DFT results

* S2SnZn (space group P4mm): rev-vdW-DF2 ρ 4.565 g cm⁻³, mean nearest-neighbour distance 2.509 Å, cell length a 4.817 Å, ⟨d⟩ from the Zn site to its 4 NNs 2.414 Å
* SiC (space group P3m1): PBEsol ρ 3.192 g cm⁻³, mean nearest-neighbour distance 1.804 Å, cell length a 2.718 Å, unit-cell parameter c 9.785 Å, ⟨d⟩ from the C site to its 4 NNs 1.692 Å [observed: SiC (hexagonal, P63mc): density 3.21 g/cm³ (293 K)]